{"formula": "SnGe₂Si₇C₂", "sg": "No. 8", "xc": "DFT-PBEsol", "remark": "doubtful: the cell and its end members may not have kept one structure", "formation energy referenced to the Cm phases of Ge₃Si₇C₂ and Sn₃Si₇C₂ [meV/atom]": 27.07}